{"formula": "C4H14N2O10Te2V2", "sg": "#2", "xc": "r2SCAN+U+rVV10 shifted to the HSE06 gap", "zero-frequency electronic refractive index": 1.93, "optical permittivity ε_opt": 3.71, "refractive index at a wavelength of 589 nm": 1.98, "optical birefringence (λ → ∞)": 0.171, "birefringence at 589 nm": 0.197, "constringence": 23}
{"formula": "Rb3CuBr5", "sg": "#72", "xc": "r2SCAN+rVV10 shifted to the HSE06 gap", "zero-frequency electronic refractive index": 1.81, "optical permittivity ε_opt": 3.27, "refractive index at a wavelength of 589 nm": 1.71, "optical birefringence (λ → ∞)": 0.073, "birefringence at 589 nm": 0.243, "direct-transition absorption onset at α = 1 × 10⁴ cm⁻¹ [eV]": 1.68}
{"formula": "GeF3", "sg": "R-3", "xc": "r2SCAN shifted to the HSE06 gap", "zero-frequency electronic refractive index": 1.60, "optical permittivity ε_opt": 2.56, "refractive index at a wavelength of 589 nm": 1.62, "optical birefringence (λ → ∞)": 0.008, "birefringence at 589 nm": 0.008, "constringence": 38}
{"formula": "BSF", "sg": "#38", "xc": "r2SCAN+rVV10 shifted to the HSE06 gap", "zero-frequency electronic refractive index": 1.85, "optical permittivity ε_opt": 3.42, "refractive index at a wavelength of 589 nm": 1.91, "optical birefringence (λ → ∞)": 0.596, "birefringence at 589 nm": 0.711, "direct-transition absorption onset at α = 1 × 10⁴ cm⁻¹ [eV]": 3.97}
{"formula": "CaMgGe", "sg": "#62", "xc": "r2SCAN shifted to the HSE06 gap", "zero-frequency electronic refractive index": 3.98, "optical permittivity ε_opt": 15.8, "refractive index at a wavelength of 589 nm": 5.31, "optical birefringence (λ → ∞)": 0.224, "birefringence at 589 nm": 1.149, "direct-transition absorption onset at α = 1 × 10⁴ cm⁻¹ [eV]": 1.09}
{"formula": "Mg2FeWO6", "sg": "#1", "xc": "r2SCAN+U shifted to the HSE06 gap", "zero-frequency electronic refractive index": 2.15, "optical permittivity ε_opt": 4.62, "refractive index at a wavelength of 589 nm": 2.31, "optical birefringence (λ → ∞)": 0.076, "birefringence at 589 nm": 0.193, "direct-transition absorption onset at α = 1 × 10⁴ cm⁻¹ [eV]": 2.32}
{"formula": "Li3(SO3)(OH)", "sg": "#11", "xc": "r2SCAN+rVV10 shifted to the HSE06 gap", "zero-frequency electronic refractive index": 1.60, "optical permittivity ε_opt": 2.57, "refractive index at a wavelength of 589 nm": 1.62, "optical birefringence (λ → ∞)": 0.073, "birefringence at 589 nm": 0.078, "constringence": 57}
{"formula": "Na2UO4", "sg": "#56", "xc": "r2SCAN shifted to the HSE06 gap", "zero-frequency electronic refractive index": 1.86, "optical permittivity ε_opt": 3.46, "refractive index at a wavelength of 589 nm": 1.90, "optical birefringence (λ → ∞)": 0.010, "birefringence at 589 nm": 0.011, "constringence": 26}
{"formula": "CsS2O4", "sg": "#14", "xc": "r2SCAN shifted to the HSE06 gap", "zero-frequency electronic refractive index": 1.66, "optical permittivity ε_opt": 2.75, "refractive index at a wavelength of 589 nm": 1.68, "optical birefringence (λ → ∞)": 0.078, "birefringence at 589 nm": 0.091, "constringence": 34}
{"formula": "Sr2(C2HO4)2(C2O4)·2H2O", "sg": "#14", "xc": "r2SCAN+rVV10 shifted to the HSE06 gap", "zero-frequency electronic refractive index": 1.60, "optical permittivity ε_opt": 2.56, "refractive index at a wavelength of 589 nm": 1.61, "optical birefringence (λ → ∞)": 0.097, "birefringence at 589 nm": 0.105, "constringence": 54}
{"formula": "GaF3", "sg": "#62", "xc": "r2SCAN shifted to the HSE06 gap", "zero-frequency electronic refractive index": 1.45, "optical permittivity ε_opt": 2.09, "refractive index at a wavelength of 589 nm": 1.45, "optical birefringence (λ → ∞)": 0.001, "birefringence at 589 nm": 0.001, "constringence": 99, "lab value": "GaF3 (R-3c): refractive index = 1.438 (at 589 nm)"}
{"formula": "H3O2", "sg": "#15", "xc": "r2SCAN+rVV10 shifted to the HSE06 gap", "zero-frequency electronic refractive index": 1.45, "optical permittivity ε_opt": 2.11, "refractive index at a wavelength of 589 nm": 1.46, "optical birefringence (λ → ∞)": 0.084, "birefringence at 589 nm": 0.086, "constringence": 91}
{"formula": "SiTeCl", "sg": "C2/m", "xc": "r2SCAN+rVV10 shifted to the HSE06 gap", "zero-frequency electronic refractive index": 2.30, "optical permittivity ε_opt": 5.30, "refractive index at a wavelength of 589 nm": 2.46, "optical birefringence (λ → ∞)": 0.533, "birefringence at 589 nm": 0.686, "direct-transition absorption onset at α = 1 × 10⁴ cm⁻¹ [eV]": 2.99}
{"formula": "CaLa4Cu6S10", "sg": "#2", "xc": "r2SCAN shifted to the HSE06 gap", "zero-frequency electronic refractive index": 2.72, "optical permittivity ε_opt": 7.38, "refractive index at a wavelength of 589 nm": 2.97, "optical birefringence (λ → ∞)": 0.092, "birefringence at 589 nm": 0.135, "direct-transition absorption onset at α = 1 × 10⁴ cm⁻¹ [eV]": 2.73}
{"formula": "Ba2MgB2S6", "sg": "#12", "xc": "r2SCAN shifted to the HSE06 gap", "zero-frequency electronic refractive index": 2.19, "optical permittivity ε_opt": 4.79, "refractive index at a wavelength of 589 nm": 2.28, "optical birefringence (λ → ∞)": 0.305, "birefringence at 589 nm": 0.366, "constringence": 17}
{"formula": "LiCuThS3", "sg": "#63", "xc": "r2SCAN shifted to the HSE06 gap", "zero-frequency electronic refractive index": 2.48, "optical permittivity ε_opt": 6.14, "refractive index at a wavelength of 589 nm": 2.64, "optical birefringence (λ → ∞)": 0.185, "birefringence at 589 nm": 0.207, "constringence": 11}
{"formula": "ordered AgBSe1.5S0.5", "sg": "#5", "xc": "r2SCAN shifted to the HSE06 gap", "zero-frequency electronic refractive index": 2.75, "optical permittivity ε_opt": 7.57, "refractive index at a wavelength of 589 nm": 2.96, "optical birefringence (λ → ∞)": 0.158, "birefringence at 589 nm": 0.208, "direct-transition absorption onset at α = 1 × 10⁴ cm⁻¹ [eV]": 2.99}
{"formula": "CaAlNpO6", "sg": "#163", "xc": "r2SCAN shifted to the HSE06 gap", "zero-frequency electronic refractive index": 2.07, "optical permittivity ε_opt": 4.30, "refractive index at a wavelength of 589 nm": 2.16, "optical birefringence (λ → ∞)": 0.175, "birefringence at 589 nm": 0.197, "constringence": 15}
{"formula": "CaGd2B10O19", "sg": "C2", "xc": "r2SCAN shifted to the HSE06 gap", "zero-frequency electronic refractive index": 1.64, "optical permittivity ε_opt": 2.67, "refractive index at a wavelength of 589 nm": 1.64, "optical birefringence (λ → ∞)": 0.046, "birefringence at 589 nm": 0.048, "constringence": 99}
{"formula": "Cr2PaMoO8", "sg": "#5", "xc": "r2SCAN+U shifted to the HSE06 gap", "zero-frequency electronic refractive index": 2.48, "optical permittivity ε_opt": 6.17, "refractive index at a wavelength of 589 nm": 2.69, "optical birefringence (λ → ∞)": 0.144, "birefringence at 589 nm": 0.145, "direct-transition absorption onset at α = 1 × 10⁴ cm⁻¹ [eV]": 2.36}
{"formula": "Er2B2O5Cl2", "sg": "#55", "xc": "r2SCAN shifted to the HSE06 gap", "zero-frequency electronic refractive index": 1.65, "optical permittivity ε_opt": 2.72, "refractive index at a wavelength of 589 nm": 1.67, "optical birefringence (λ → ∞)": 0.030, "birefringence at 589 nm": 0.035, "constringence": 52}
{"formula": "Na2Sb4O7", "sg": "C2/c", "xc": "r2SCAN shifted to the HSE06 gap", "zero-frequency electronic refractive index": 1.94, "optical permittivity ε_opt": 3.76, "refractive index at a wavelength of 589 nm": 2.00, "optical birefringence (λ → ∞)": 0.093, "birefringence at 589 nm": 0.104, "constringence": 20}
{"formula": "ordered Na0.2Li0.8I", "sg": "#139", "xc": "r2SCAN shifted to the HSE06 gap with spin–orbit coupling", "zero-frequency electronic refractive index": 1.98, "optical permittivity ε_opt": 3.92, "refractive index at a wavelength of 589 nm": 2.04, "optical birefringence (λ → ∞)": 0.001, "birefringence at 589 nm": 0.001, "constringence": 24}
{"formula": "CaNbO3", "sg": "P-1", "xc": "r2SCAN shifted to the HSE06 gap", "zero-frequency electronic refractive index": 2.27, "optical permittivity ε_opt": 5.15, "refractive index at a wavelength of 589 nm": 2.68, "optical birefringence (λ → ∞)": 0.525, "birefringence at 589 nm": 1.278, "direct-transition absorption onset at α = 1 × 10⁴ cm⁻¹ [eV]": 1.95}